Simulation summary

r2SCAN+D3(BJ) gives trigonal NbTiSe4 in P-3m1, No. 164 a D(E) averaged from about 0.2 eV below to about 0.2 eV above EF of 0.473 states/eV per atom. HISS predicts that rhombohedral Ga7P5Sb2 in R3m, No. 160 has an electron effective mass m* of 0.18 m_0. DFT-PBEsol predicts that tetragonal InPO4 in I4_1/amd, No. 141 (lattice fixed to that of LuPO4) has a calculated Eg^dir of 2.799 eV. DFT (r2SCAN) gives hexagonal Al3CuZr3Si2 in P-62m, No. 189 a volume of 16.6 Å³ per atom. hybrid DFT (HSE06) gives rhombohedral W3V2 in R-3m, No. 166 a volume of 14.7 Å³ per atom. hybrid DFT (HSE06) gives orthorhombic Cs3FrBr4Cl4 in Amm2, No. 38 a calculated band-gap energy of 3.78 eV. WC predicts that tetragonal Sn2AgZnSr in I-4m2, No. 119 has a formation energy of -0.38 eV atom⁻¹. DFT (r2SCAN) gives monoclinic TaV2ZrN4 in P2/m, No. 10 an average nearest-neighbor distance at the 6-coordinate V site of 2.166 Å.